{"formula": "NaHf2TaN4", "sg": "R-3m", "xc": "r2SCAN", "bulk modulus [GPa]": 174}